Calculated properties

| Compound | Case | Method | Remark | Energy of reactive adsorption from the gas phase, negative for exothermic adsorption [eV] |
|---|---|---|---|---|
| WCl₅ adsorbate on the clean (110) surface of molybdenum | coverage 0.89 per nm², reacted: split into WCl (on Mo) and 4 × Cl (on Mo), 4 W-Cl bonds opened | vdW-DF2 | the same calculation in r2SCAN+rVV10 missed its lab check; other products may be lower | -6.34 |